{"formula": "dimerized Si0.5Ge0.5(100) (2×1) precovered with one H per dimer atom and loaded with an additional 3.3 HF per nm²", "case": "recoil ejection of SiF3 from the surface, center-of-mass impulse on SiF3 along the outward normal, with its Si atom 1.40 Å below the highest atom and 1 Si-Ge bond to the substrate, cell area 1.22 nm², T = 0 K", "xc": "r2SCAN molecular dynamics", "remark": "not checked against measurements", "outward kinetic energy left to the SiF3 once it has escaped (estimated after a recoil of 4.517 eV) [eV]": 0.15}